Calculated properties

Calculations on the (010) TaRe₂B surface (space group Cmcm) with RPBE yield an adsorption energy of N by RPBE of -1.96 eV.
With RPBE, we obtain for the (001) Ba₆GeO₂ surface (space group C2/m) an adsorption energy of N by RPBE of -0.55 eV.
Calculations on Y₃SnSe₂ (space group C2/m) with RPBE yield an adsorption energy of N by RPBE of -0.05 eV.
With RPBE, we obtain for the (10-10) Cu₂InGaO₄ surface (space group P-3m1) an adsorption energy of N by RPBE of 2.71 eV.
Calculations on the (001) Sr₄Zn₃Ge surface (space group Pmm2) with RPBE yield an adsorption energy of N by RPBE of -0.44 eV.
Calculations on the (01-18) Ti₄C₂ON surface (space group R-3m) with RPBE yield an adsorption energy of N by RPBE of -0.39 eV.
Calculations on LiNi₃Ga₄ (space group R-3m) with RPBE yield an adsorption energy of N by RPBE of 0.82 eV.
Calculations on the (0001) Li₂CuAs surface (space group P6₃/mmc) with RPBE yield an adsorption energy of N by RPBE of 1.89 eV.
Calculations on the (001) HoNbGe surface (space group P4/nmm) with RPBE yield an adsorption energy of N by RPBE of -0.59 eV.
With RPBE, we obtain for the (10-10) Eu₃Ge₅ surface (space group P-62m) an adsorption energy of N by RPBE of -0.10 eV.
Calculations on the (011) surface of Dy3Cu4Sn4 (space group Immm) with RPBE yield an adsorption energy of N by RPBE of 0.07 eV.
With RPBE, we obtain for the (11-2) Mn₃Ga₄ surface (space group C2/m) an adsorption energy of N by RPBE of 0.05 eV.